{"compound": "C18H14N4O3", "space_group": "P-1", "method": "r²SCAN+rVV10", "volume [Å³ per atom]": 9.7}